First-principles data

Crystal & Symmetry & System & Functional & N(E) within ~0.4 eV of E$_F$ [states/eV per atom] \\
\hline
Y4ScSe7 & Cm & S substituting for Se (site 5 of 7), 1 in 21 & DFT (r2SCAN) & 0.218 \\